| crystal | space group | method | remark | formation energy from the elements [eV atom⁻¹] |
|---|---|---|---|---|
| Ni2CuTeS5 | Cm | rVV10 | - | -0.2 |
| TaV3O10 | P1 | GGA-PBEsol | - | -2.4 |
| AgZnGaSe3 | Cm | GGA-PBEsol | - | -0.5 |
| Y2Cr3FeCo2C2 | Fmmm | GGA-PBEsol | not the ground state | 0.1 |
| Cu2HfSSe2 | C2/m | GGA-PBEsol | - | -0.8 |
| ScHfP2 | I4_1/amd | optB86b-vdW | doubtful: it includes the strain energy of another functional's geometry | -1.5 |
| La2CuAuIn6 | Amm2 | vdW-DF-cx | - | -0.4 |
| Zr2Ta2Rh | I4/mmm | BLYP | doubtful: it includes the strain energy of another functional's geometry | -0.3 |